Computed values

r²SCANh predicts that filled skutterudite CeFe4P12 (Im-3) has a spin moment at the Ce site of 0.66 μB.

rev-vdW-DF2 gives Tl2CeP2S7 (P21/c) a spin moment at the Ce site of 0.95 μB.

vdW-DF-cx predicts that CeB6 (Pm-3m) has a spin moment at the Ce site of 0.67 μB. Experimentally, it has an ordered moment of 0.7 μB (CaB6 type, for Ce, 1.3 K).

PBE+D3 gives Al2Ce (Fd-3m) a spin moment at the Ce site of 0.68 μB. When it is measured, the ordered moment is 0.8 μB (for Ce, approximate amplitude of sinusoidally modulated moment (spin density wave)).

DFT (PBE) gives CeTe3 (Cmcm) a spin moment at the Ce site of 0.76 μB.

SCAN predicts that Ce2O3 (P-3m1) has a spin moment at the Ce site of 0.88 μB.

vdW-DF-cx gives B4Ce (P4/mbm) a spin moment at the Ce site of 0.00 μB.

rev-vdW-DF2 gives C15 CePt2 a spin moment at the Ce site of 0.69 μB.